- monoclinic HfO₂, complex of Sn replacing Hf and C replacing O, on the O site with 4 Hf neighbours at a mean 2.20 Å, net spin 1 μB at charge -1 and 0 μB at charge -2: HSE06 hybrid DFT (remark: one charge is never the lowest (negative U); such barriers missed their lab check, and real ones can be far lower) classical capture barrier from the configuration-coordinate curves (electron capture at charge -1) 0.77 eV, Marcus capture barrier (electron capture at charge -1) 0.76 eV